DFT results

Crystal, Symmetry, System, Functional, Remark, Result
Co2CaO4, Cmcm, -, DFT (LDA), -, ΔH_f -1.86 eV atom⁻¹
InBN2, P-4m2, "Pb substituting for In (PbIn), 1 of 8 replaced", DFT-PBE, -, energy of substitution 2.77 eV
LaLiKCsCl6, I-4m2, -, PET-OMat-S (machine-learned potential), -, "E_mix (ref. Cs2LiLaCl6 and K2LiLaCl6, both Fm-3m) 1.322 meV per atom"
beta-PbO, Pbcm, "neutral O vacancy, 32-atom cell", rVV10, -, "avg. 1NN radial relaxation around the defect (+ outward, − inward) -0.059 Å; largest atomic shift in the host crystal 0.267 Å"
SnHf (11-20) surface, R-3m, t_film = 8.0 Å, DFT-PBE, -, density of states within about 0.2 eV of the Fermi energy 0.513 states/eV per atom
WS2, -, 2D sheet, DFT-PBE, -, EA 3.89 eV
Sr2LaTaAs4, C2/m, "(100) surface, 21.4 Å film", DFT-PBE, -, vacuum work function 1.79 eV
MoWS2Se2, P-6m2, "neutral vacant Se site (VSe), 24-atom supercell, elemental reference states", DFT (LDA), doubtful: it includes the strain energy of another functional's geometry, energy of formation 2.94 eV
ZnCdSSe, R3m, -, r2SCAN+D3(BJ), -, average volume per atom 23.6 A^3/atom
Zr3N4, I-43d, -, DFT-r2SCAN, -, unit cell dimension a 7.632 Å
NbZr2Hf2N5, R3m, "O substituting for N (ON) (next to 3 Hf and 3 Nb), 1 of 20 replaced", DFT-PBE, -, density of states within about 0.4 eV of the Fermi energy 0.325 states/eV per atom
AuPd (100) surface, P4/nmm, t_film = 5.7 Å, DFT (LDA), doubtful: it includes the strain energy of another functional's geometry, surface formation energy 1.91 J/m²
Si4Ge3Sn, P3m1, "neutral vacant Ge site (VGe) (site 2 of 3), 32-atom supercell, elemental reference states", PET-OMat-S (machine-learned potential), -, energy of formation 2.57 eV
ZnMg4O5, C2/m, "Cl substituting for O (ClO) (next to 5 Mg and 1 Zn), 1 of 15 replaced", DFT-PBEsol, -, unit cell dimension a 10.13 Å; b 3.060 Å; c 7.489 Å; mean distance between the dopant and its 6 nearest neighbours 2.381 Å; ΔV_atom/V_atom 7.326 %
ReMoW2Se8, Pmm2, "P substituting for Se (PSe) (site 1 of 4), 1 of 16 replaced", r2SCAN+D3(BJ), -, unit cell dimension a 3.309 Å; b 12.77 Å; c 5.685 Å; mean distance between the dopant and its 3 nearest neighbours 2.417 Å; ΔV_atom/V_atom -2.114 %
GaInN2 (11-20) surface, P3m1, t_film = 5.0 Å, DFT-PBEsol, -, EA 4.72 eV